With DFT (PBEsol), we obtain for LiFeF6 in R-3 a formation energy of -2.0 eV/atom.
With HSE06 hybrid DFT, we obtain for NaSbV₄O₁₂ in P-1, No. 2 (ε_biax = +3% in the (001) plane, all other strains zero) a calculated band gap of 2.6 eV.
With r2SCAN meta-GGA, we obtain for A15 Mo3Pt in Pm-3n (-2% biaxial strain in the (001) plane) a density of states within about 0.2 eV of the Fermi level of 0.958 states/eV per atom, an energy relative to the unstrained cell of 23.07 meV/atom and a mean in-plane stress, positive in tension of -12.43 GPa.
Calculations on LuSc3O6 in R-3 with MACE-MPA-0 (machine-learned potential) yield a bulk modulus of 137 GPa.